We ran PBE on CdPbSSe (P3m1, trigonal) (fixed CdHgSSe cell) and found that its theoretical minimum direct energy gap is 1.659 eV.